Computed values

chromium ruthenium phosphide CrRuP in Pnma, biaxial ε_∥ = +2.4%, (001) plane by PBEsol+DMFT => calculated bandgap energy 0.0 eV
Fe7InCN in P4/nmm by HISS => calculated bandgap energy 0.0 eV
Cu-Co compound CuCo₇ in P6̄m2 by r2SCAN+rVV10 => calculated bandgap energy 0.0 eV
CsPrCdSe3 in Cmcm, -1% biaxial strain in the (001) plane by HSE06 (remark: doubtful) => calculated bandgap energy 3.1 eV
LiS8 in Cm, at 4.5 GPa by r2SCAN+rVV10 => calculated bandgap energy 0.0 eV
Cu₄Zn₂SiGeS₈ in C2, +3% strain applied along the [010] axis by GGA-PBEsol => calculated bandgap energy 0.9 eV
Pb4Sn2Se5Te in P3m1, +2.4% shear strain between [1-100] and [11-20] by HSE06 => calculated bandgap energy 0.2 eV
C₂₆H₁₂Br₄FeO₂S₁₂ in C2/c, biaxial ε_∥ = +2%, (001) plane by HSE06+D3(BJ) => calculated bandgap energy 0.0 eV